With DFT-r2SCAN, we obtain for Ra2CmTaO6 [Fm-3m] a number of 2p electrons per oxygen atom in filled states of 5.0 and a DOS-weighted average of E − E_VBM over occupied O 2p states of -2.83 eV.
With r2SCAN+rVV10, we obtain for Rb2SiTe2S [P-1] a number of 4p electrons per rubidium atom in filled states of 6.0, a DOS-weighted average of E − E_VBM over occupied Rb 4p states of -10.79 eV, a number of 3p electrons per silicon atom in filled states of 2.3, a number of 5s electrons per tellurium atom in filled states of 1.8, a DOS-weighted average of E − E_VBM over occupied Te 5s states of -9.85 eV and a number of 5p electrons per tellurium atom in filled states of 4.8.
With DFT-r2SCAN, we obtain for Y3ZrAl8 [R3m] a number of 4d electrons per yttrium atom in filled states of 2.2, a centre of gravity of the occupied Y 4d states with respect to the Fermi energy of -1.87 eV, a number of 4d electrons per zirconium atom in filled states of 3.1, a centre of gravity of the occupied Zr 4d states with respect to the Fermi energy of -1.51 eV, a number of 3p electrons per aluminum atom in filled states of 2.3 and a centre of gravity of the occupied Al 3p states with respect to the Fermi energy of -3.19 eV.
With DFT-r2SCAN, we obtain for La5O4F7 [C2] a number of 5d electrons per lanthanum atom in filled states of 1.0, a DOS-weighted average of E − E_VBM over occupied La 5d states of -2.49 eV, a number of 4f electrons per lanthanum atom in filled states of 0.2, a DOS-weighted average of E − E_VBM over occupied La 4f states of -1.55 eV, a number of 2p electrons per oxygen atom in filled states of 4.7 and a DOS-weighted average of E − E_VBM over occupied O 2p states of -0.91 eV.
Calculations on CoGeSe [P2_1] with DFT-r2SCAN yield a number of 4s electrons per germanium atom in filled states of 1.6, a DOS-weighted average of E − E_VBM over occupied Ge 4s states of -8.02 eV, a number of 4p electrons per germanium atom in filled states of 2.6, a DOS-weighted average of E − E_VBM over occupied Ge 4p states of -3.15 eV, a number of 3d electrons per cobalt atom in filled states of 7.9 and a DOS-weighted average of E − E_VBM over occupied Co 3d states of -1.72 eV.
Calculations on CuMnTe4O10 [P4_2/nbc] with r2SCAN+U yield a number of 3d electrons per copper atom in filled states of 9.2, a DOS-weighted average of E − E_VBM over occupied Cu 3d states of -1.94 eV, a number of 3d electrons per manganese atom in filled states of 5.2, a DOS-weighted average of E − E_VBM over occupied Mn 3d states of -1.84 eV, a number of 5s electrons per tellurium atom in filled states of 1.4 and a DOS-weighted average of E − E_VBM over occupied Te 5s states of -8.80 eV.
Calculations on CsBr2Cl6 [C2/c] with r2SCAN+rVV10 yield a number of 5p electrons per cesium atom in filled states of 6.0, a DOS-weighted average of E − E_VBM over occupied Cs 5p states of -6.74 eV, a number of 4p electrons per bromine atom in filled states of 4.9, a DOS-weighted average of E − E_VBM over occupied Br 4p states of -2.29 eV, a number of 3p electrons per chlorine atom in filled states of 5.1 and a DOS-weighted average of E − E_VBM over occupied Cl 3p states of -2.27 eV.
With DFT-r2SCAN, we obtain for Ho3NiGe2 [Pnma] a number of 5d electrons per holmium atom in filled states of 2.1, a centre of gravity of the occupied Ho 5d states with respect to the Fermi energy of -2.24 eV, a number of 3d electrons per nickel atom in filled states of 8.9, a centre of gravity of the occupied Ni 3d states with respect to the Fermi energy of -2.07 eV, a number of 4s electrons per germanium atom in filled states of 1.3 and a centre of gravity of the occupied Ge 4s states with respect to the Fermi energy of -8.69 eV.
With DFT-r2SCAN, we obtain for Hf2Ni2Ga [P4/mbm] a number of 5d electrons per hafnium atom in filled states of 3.1, a centre of gravity of the occupied Hf 5d states with respect to the Fermi energy of -2.62 eV, a number of 3d electrons per nickel atom in filled states of 8.8, a centre of gravity of the occupied Ni 3d states with respect to the Fermi energy of -2.38 eV, a number of 4s electrons per gallium atom in filled states of 1.1 and a centre of gravity of the occupied Ga 4s states with respect to the Fermi energy of -6.95 eV.
With DFT-r2SCAN, we obtain for Ag9Zn2In [P4/mmm] a number of 5p electrons per indium atom in filled states of 2.7 and a centre of gravity of the occupied In 5p states with respect to the Fermi energy of -3.32 eV.
Calculations on ordered RhIn0.75Ga0.25 [P4/mmm] with DFT-r2SCAN yield a number of 4d electrons per rhodium atom in filled states of 8.5, a centre of gravity of the occupied Rh 4d states with respect to the Fermi energy of -2.54 eV, a number of 5s electrons per indium atom in filled states of 0.9, a centre of gravity of the occupied In 5s states with respect to the Fermi energy of -7.01 eV, a number of 5p electrons per indium atom in filled states of 2.0 and a centre of gravity of the occupied In 5p states with respect to the Fermi energy of -4.24 eV.
With DFT-r2SCAN, we obtain for Rb2Zr(IO3)6 [R-3] a number of 2p electrons per oxygen atom in filled states of 4.9 and a DOS-weighted average of E − E_VBM over occupied O 2p states of -2.19 eV.
With DFT-r2SCAN, we obtain for Ti2Rh3Zn2 [C2/m] a number of 3d electrons per titanium atom in filled states of 2.8, a centre of gravity of the occupied Ti 3d states with respect to the Fermi energy of -2.71 eV, a number of 4d electrons per rhodium atom in filled states of 8.4, a centre of gravity of the occupied Rh 4d states with respect to the Fermi energy of -3.06 eV, a number of 3d electrons per zinc atom in filled states of 10 and a centre of gravity of the occupied Zn 3d states with respect to the Fermi energy of -7.41 eV.
With r2SCAN+U, we obtain for CsNiAcF6 [Imma] a number of 5p electrons per cesium atom in filled states of 5.9, a DOS-weighted average of E − E_VBM over occupied Cs 5p states of -5.61 eV, a number of 3d electrons per nickel atom in filled states of 8.1, a DOS-weighted average of E − E_VBM over occupied Ni 3d states of -1.49 eV, a number of 6d electrons per actinium atom in filled states of 0.8 and a DOS-weighted average of E − E_VBM over occupied Ac 6d states of -3.38 eV.
With DFT-r2SCAN, we obtain for Mg3Ni2Sn2 [R-3m] a number of 3d electrons per nickel atom in filled states of 9.0, a centre of gravity of the occupied Ni 3d states with respect to the Fermi energy of -2.00 eV, a number of 5s electrons per tin atom in filled states of 1.6, a centre of gravity of the occupied Sn 5s states with respect to the Fermi energy of -8.13 eV, a number of 5p electrons per tin atom in filled states of 3.7 and a centre of gravity of the occupied Sn 5p states with respect to the Fermi energy of -3.44 eV.
With r2SCAN+rVV10, we obtain for Y3Sb2S [Immm] a number of 4d electrons per yttrium atom in filled states of 2.0, a number of 5s electrons per antimony atom in filled states of 1.5, a centre of gravity of the occupied Sb 5s states with respect to the Fermi energy of -9.86 eV, a number of 5p electrons per antimony atom in filled states of 3.9, a centre of gravity of the occupied Sb 5p states with respect to the Fermi energy of -2.95 eV and a number of 3p electrons per sulfur atom in filled states of 4.7.